- TaMnB4 [Pmmm]: LDA (VWN) density of states within about 0.4 eV of the Fermi level 0.411 states/eV per atom, largest spin moment on one atom 1.842 μB
- Mg2TiSn3O10 [Cm, no. 8], +2.25% biaxial strain in the (001) plane: LDA mean electron mass 0.44 m_e